Calculations on Ta₂PdSb₃ in P4̄m2 with DFT-LDA yield a density of states within about 0.4 eV of the Fermi level of 0.575 states/eV per atom.

With r2SCAN meta-GGA, we obtain for Hf₈Rh₂AgAu in I4/mmm a density of states within about 0.4 eV of the Fermi level of 0.565 states/eV per atom.

With r2SCAN+rVV10, we obtain for Ru₂Ni₄AlGe₅ in I4/mmm a density of states within about 0.4 eV of the Fermi level of 0.359 states/eV per atom.

Calculations on InBiS₂ in C2/m with HSE06 hybrid DFT yield a density of states within about 0.4 eV of the Fermi level of 0.125 states/eV per atom.

Calculations on MgMnPt₂ in Pmmm (pressure: 1.5 GPa) with DFT (PBEsol) yield a density of states within about 0.4 eV of the Fermi level of 0.396 states/eV per atom, a highest zone-centre vibration of the computed cell of 315.6 cm⁻¹ and a largest spin moment on one atom of 3.840 μB.

Calculations on hexagonal MoP with WC yield a density of states within about 0.4 eV of the Fermi level of 0.421 states/eV per atom.

Calculations on Ga₂GeSb₂Te₇ in P3̄m1 with r2SCAN+rVV10 yield a density of states within about 0.4 eV of the Fermi level of 0.295 states/eV per atom.

With AM05, we obtain for NbVPt₃Zn in I4/mmm a density of states within about 0.4 eV of the Fermi level of 0.616 states/eV per atom.

With HSE06 hybrid DFT, we obtain for W4Si7Ge in Imm2 a density of states within about 0.4 eV of the Fermi level of 0.071 states/eV per atom and an energy of mixing from WSi2 and WGe2 in the I4/mmm structure of 9.871 meV/atom.

Calculations on Fe₂Zn₂OSe₃ in C222 with optB86b-vdW yield a density of states within about 0.4 eV of the Fermi level of 0.712 states/eV per atom and a largest spin moment on one atom of 2.645 μB.

With DFT (PBEsol), we obtain for Cu₃AsS₄ in P4̄3m a density of states within about 0.4 eV of the Fermi level of 0.384 states/eV per atom.

Calculations on Ta2WZn in P4/mmm with HSE06 hybrid DFT yield a density of states within about 0.4 eV of the Fermi level of 0.330 states/eV per atom and a highest zone-centre vibration of the computed cell of 219.8 cm⁻¹.

With DFT (PBEsol), we obtain for W2Mo2Si7Ge in I4mm (at 1.5 GPa) a density of states within about 0.4 eV of the Fermi level of 0.137 states/eV per atom.

Calculations on B5AlAs2Sb4 in P3m1 with r2SCAN meta-GGA yield a density of states within about 0.4 eV of the Fermi level of 0.137 states/eV per atom.

With SOGGA, we obtain for Na₂Ni₃ in C2/m a density of states within about 0.4 eV of the Fermi level of 1.120 states/eV per atom, a spin polarisation near the Fermi level of -43.20 % and a largest spin moment on one atom of 0.410 μB.

With r2SCAN meta-GGA, we obtain for FeRh₂In in R3̄m (remark: not the ground state) a density of states within about 0.4 eV of the Fermi level of 0.592 states/eV per atom and a largest spin moment on one atom of 3.552 μB.